First-principles data

Fr1 Li1 Po2 Zn1 (space group I-4m2) by PET-MAD-S 1.6 (machine-learned potential) => enthalpy of formation -0.8 eV per atom
Y2PtAl (space group P4/mmm) by DFT (LDA) (remark: doubtful: it includes the strain energy of another functional's geometry) => enthalpy of formation -0.8 eV per atom
Hg1 Pb3 Se5 Sn1 (space group Cm) by DFT-PBEsol => enthalpy of formation -0.4 eV per atom
Cs1 S2 Sm1 (space group P6_3/mmc) by SevenNet-l3i5 (machine-learned potential) => enthalpy of formation -1.8 eV per atom